DFT results

crystal	system	functional	remark	result
amorphous CuAl	melt-quenched	r2SCAN on PBEsol geometries	a learned potential made the glass	density of states at the Fermi level 0.26 states/(eV atom); energy above the C2/m crystal 0.128 eV/atom
Ta((CH3)3CN)(N(CH3)2)3 adsorbed on Al-terminated Al3Ta(110) precovered with 15.1 H per nm²	cell cross-section 1.86 nm^2	optB88-vdW//rev-vdW-DF2	the same calculation in rev-vdW-DF2 missed its lab check on clean surfaces	adsorption energy (negative if bound) -1.35 eV
gaseous WOCl4(OH2)	name: aquatetrachlorooxotungsten	PBE0-D3(BJ)//ωB97X-D3(BJ)	not checked against measurements	vertical ionization energy 10.48 eV; adiabatic ionization energy 9.82 eV; vertical electron affinity 3.07 eV; adiabatic electron affinity 3.38 eV; anion vertical detachment energy 3.67 eV
amorphous SiO2 surface bearing 4.1 OH groups per nm²	reaction O-H* + Ta(NMe2)5 → O-Ta(NMe2)4* + HNMe2 (Ta(NMe2)5 = pentakis(dimethylamido)tantalum), simulation cell cross-section 1.45 nm²	ωB97M-V//r2SCAN+rVV10	not checked against measurements; one patch of a glass that a learned potential made; the slab has a lower form	reaction energy (from the separated reactants to the adsorbed products) -2.03 eV; reaction energy (from the separated reactants to the separated products) -1.64 eV; desorption energy of the gaseous product 0.39 eV